Calculated properties

Formula  Space group  Theory  E_vac − E_VBM [eV]  measured
orthorhombic copper monoiodide (001)  #62  r2SCAN+rVV10  5.01  CuI (F-43m): ionisation energy 6 eV (photoemission threshold)